Q: What does r2SCAN give for Ba₄Pt in P2/m, monoclinic?
A: The ΔHf is -0.5 eV atom⁻¹.

Q: What does AM05 give for Ti2Al in P63/mmc?
A: The ΔHf is -0.3 eV atom⁻¹.

Q: What does AM05 give for Li₅H₄F in R3̄m, rhombohedral (remark: doubtful: it includes the strain energy of another functional's geometry)?
A: The ΔHf is -0.9 eV atom⁻¹.

Q: What does AM05 give for In3GaSb4 in R-3m (remark: doubtful: it includes the strain energy of another functional's geometry)?
A: The ΔHf is 0.0 eV atom⁻¹.

Task: estimate the r2SCAN result for BaZrSi2O7 in C2.
Answer: ΔHf -3.3 eV atom⁻¹

Q: What does PBEsol give for Ti2MoSi in Ama2?
A: The ΔHf is -0.5 eV atom⁻¹.

Q: What does HSE06 give for Ti₂Zn in P6̄2m, hexagonal (remark: doubtful: it relaxed to a cell whose proportions differ from the given one's by over 8%)?
A: The ΔHf is 0.0 eV atom⁻¹.

Q: What does PBEsol give for Ca₂Al₄Se₃S₅ in P1, triclinic?
A: The ΔHf is -1.3 eV atom⁻¹.

Q: What does HSE06 give for Sr₂CaAlN₃ in P4/mmm, tetragonal (remark: doubtful: it includes the strain energy of another functional's geometry)?
A: The ΔHf is -0.6 eV atom⁻¹.

Q: What does AM05 give for In₂BiSbS₆ in Pmn2₁, orthorhombic (remark: doubtful: it includes the strain energy of another functional's geometry)?
A: The ΔHf is -0.4 eV atom⁻¹.

Q: What does optB88-vdW give for In₄Al₃P₆Sb in Cm, monoclinic (remark: doubtful: it includes the strain energy of another functional's geometry)?
A: The ΔHf is -0.4 eV atom⁻¹.

Task: estimate the MS2 result for HfNb₂N₃ in P6̄m2, hexagonal.
Answer: ΔHf -1.4 eV atom⁻¹

Q: What does optB86b-vdW give for K₂BaMoWO₈ in R3m, rhombohedral (remark: doubtful: it includes the strain energy of another functional's geometry)?
A: The ΔHf is -2.5 eV atom⁻¹.

Q: What does GAM give for Au₂GeSe₂Te in Imm2, orthorhombic?
A: The ΔHf is 0.0 eV atom⁻¹.

Q: What does MACE-MPA-0 (machine-learned potential) give for Pt5CdP in P4/mmm?
A: The ΔHf is -0.4 eV atom⁻¹.

Task: estimate the PBEsol result for ScZn₂SbSO₅ in P1, triclinic.
Answer: ΔHf -1.7 eV atom⁻¹

Q: What does BEEF-vdW give for CdZnGe in Cmcm (remark: doubtful: it relaxed to a cell whose proportions differ from the given one's by over 8%)?
A: The ΔHf is 0.2 eV atom⁻¹.

Q: What does PET-OMat-S (machine-learned potential) give for Rb2Li2TeSe in Imma?
A: The ΔHf is -1.1 eV atom⁻¹.

Task: estimate the PBEsol result for Hf₄GeSi in I422, tetragonal.
Answer: ΔHf -0.8 eV atom⁻¹

Q: What does PBEsol give for NbWTiC3 in P3m1?
A: The ΔHf is 0.1 eV atom⁻¹.

Q: What does r2SCAN give for Mg₃ScAg₄ in P4/mmm, tetragonal?
A: The ΔHf is -0.2 eV atom⁻¹.

Task: estimate the HSE06 result for ScCoIr₂B₂ in Cccm, orthorhombic.
Answer: ΔHf -0.6 eV atom⁻¹

Q: What does PET-OMat-S (machine-learned potential) give for Ta₄Cr₃ in P6/mmm, hexagonal?
A: The ΔHf is 0.0 eV atom⁻¹.

Task: estimate the LDA result for Pt₂GeSi in Pmn2₁, orthorhombic (remark: doubtful: it includes the strain energy of another functional's geometry).
Answer: ΔHf -0.6 eV atom⁻¹